Calculated properties

Ru$_{2}$ZrY (space group No. 123), (110)-oriented surface; r2SCAN+rVV10; E$_{vac}$ − E$_{F}$: 3.9 eV